a-InGaZnO4 at a low density of 4.75 g/cm³, O atom (bonded to 1 In and 2 Ga at 1.81 to 2.15 Å), defect-free quenched configuration #1
functional: HSE06 on r2SCAN geometries
remark: such values missed their lab check; a learned potential made the glass
C_Q (e²qQ/h) of ¹⁷O: 4.76 MHz